Calculated properties

DFT-r2SCAN gives the Cr₃Nb₉S₁₆ (0 0 1) surface in P2₁ a surface energy of 1.3 J/m2.